First-principles data

Task: estimate the HSE06@PBE result for RbYHf2O6 [P4/mmm].
Answer: calculated smallest direct gap 5.174 eV